Computed values

We ran HSE on the point defect $\mathrm{Mn_{Cu}}$ in CuLa$_{2}$Mg$_{4}$Pt (Amm2) (1 of 4 replaced) (remark: doubtful: it includes the strain energy of another functional's geometry) and found that its substitution energy is 3.3 eV. When the point defect $\mathrm{H_{i}}$[0] in Ag$_{2}$BiBr$_{6}$Na (R3) (30-site supercell, all Δμ = 0 relative to the elemental phases) is calculated with GGA-PBEsol, the formation energy is 1.5 eV. When the point defect $\mathrm{Nb_{i}}$[0] in NbTe$_{5}$ (Cmcm) (36-atom simulation cell, Nb-rich chemical potentials) is calculated with r2SCAN+D3(BJ), the formation energy is -0.2 eV. When a neutral Se vacancy (site 3 of 6) in CdHg2Zn3Se6 (Pmm2) (24-atom cell, from the pure elements) is calculated with r²SCAN, the formation energy is 1.7 eV. We ran HSE on the point defect $\mathrm{V_{P}}$[0] in PPb$_{3}$Zr$_{5}$ (P6$_{3}$/mcm) (36-site supercell, all Δμ = 0 relative to the elemental phases) (remark: doubtful: it includes the strain energy of another functional's geometry) and found that its formation energy is 2.7 eV. We ran r²SCAN on the point defect $\mathrm{O_{i}}$[0] in NbTa$_{2}$ (I4/mmm) (27-atom supercell) and found that its density of states within about 0.4 eV of the Fermi level is 1.094 states/eV per atom. We ran GGA-PBEsol on a (11$\bar{2}$0)-oriented BiInO$_{3}$ surface (R3c) (thickness t = 8.8 Å) and found that its electron affinity is 3.9 eV. We ran GGA-PBEsol on CaF$_{12}$SrTi$_{2}$ (R$\bar{3}$m) and found that its highest zone-centre vibration of the computed cell is 627.1 cm⁻¹. When the (10-10) surface of MgCuAs (P63mc) (17.7 Å film) is calculated with DFT-LDA (remark: doubtful: it includes the strain energy of another functional's geometry), the surface energy is 1.3 J/m2. We ran r2SCAN+rVV10 on the point defect $\mathrm{Mg_{Na}}$ in Ag$_{3}$HfNaS$_{4}$ (P$\bar{4}$3m) (1 of 4 replaced) and found that its substitution energy is 1.8 eV. We ran HSE on Ca3AsClBr2 (P4/mmm) and found that its calculated widest gap near the Fermi level is 2.565 eV and its calculated gap between filled and empty levels is 2.565 eV. When RbSc$_{5}$Se$_{4}$Te$_{4}$ (Cm) is calculated with DFT-LDA, the calculated band gap is 0.4 eV.